Simulation summary

Within r2SCAN molecular dynamics, the recoil ejection of SiCl from the surface of H-capped Si0.5Ge0.5(100)-(2×1) surface (one H per dimer atom) in which 3.3 H per nm² have been exchanged for Cl (COM kick to SiCl along the outward normal, 3 Si-Ge bonds to slab, group's Si at depth 1.93 Å from topmost atom, A_cell = 1.22 nm², T = 0 K) (remark: not checked against measurements) is found to have an outward kinetic energy left to the SiCl once it has escaped (estimated after a recoil of 8.046 eV) of 0.16 eV and an outward kinetic energy left to the SiCl once it has escaped (estimated after a recoil of 8.489 eV) of 0.89 eV.